Formula & Symmetry & Case & Method & Remark & Result & lab value \\
\hline
CuCrTiS$_4$ & Ima2 & - & GGA-PBEsol & - & density 4.103 g cm⁻³; average nearest-neighbor distance 2.265 Å; a 7.039 Å; lattice parameter b 9.770 Å; lattice constant c 6.865 Å; average S-site bond length (4 nearest neighbors) 2.356 Å & CuCrTiS4 (spinel, Fd-3m): density 3.93 g/cm³ (X-ray density) \\
cubic perovskite SrCoO$_3$ & Pm$\bar{3}$m & ISPIN = 1 & AM05 & doubtful: it includes the strain energy of another functional's geometry & E − E(FM start) 428.0 meV per Co atom & - \\